Computed values

WC predicts that Mg3AlSi8 (R-3m, rhombohedral) (remark: doubtful: the cell and its end members may not have kept one structure) has an E_mix (ref. MgSi2 and AlSi2, both R-3m) of 6.442 meV atom⁻¹.